Simulation summary

crystal & case & method & remark & shortest Mo–Mo bond length [Å] & maximum bond distance r$_{max}$(Mo–Mo) [Å] & length of the Mo-O bond to the adsorbed species [Å] \\
\hline
pristine molybdenum (110) substrate & surface Mo atom (bonded to 10 Mo, and to O of the adsorbate; 0.1 Å above the adsorbate-free surface's top heavy atom; one of 2 alike) beside intact adsorbed MeSO3H, adsorption density 0.89 nm⁻² & r2SCAN+rVV10 & at best metastable, as a reacted form is lower & 2.70 & 3.16 & 2.32 \\